Simulation summary

Dy₆Mn₂₃ [Fm3̄m]
functional: DFT (r2SCAN)
V/N: 17.7 Å3/atom

ZrRhGe [Pnma]
functional: r2SCAN+rVV10
V/N: 16.6 Å3/atom